Calculated properties

We ran r2SCAN on D022 VPd3 (space group I4/mmm) and found that its cell length a is 3.846 Å and its lattice constant c is 7.805 Å. In the lab, VPd3 (I4/mmm) shows a = 3.847, c = 7.753 Å (D022).

When a cadmium-for-silicon substitution (site 2 of 2) in 4H-SiC (space group No. 186) (1-in-16 replacement) is calculated with r2SCAN, the cell length a is 3.098 Å, the lattice constant c is 10.25 Å, the mean distance between the dopant and its 4 nearest neighbours is 2.166 Å and the ΔV/V (per-atom volumes) is 3.106 %.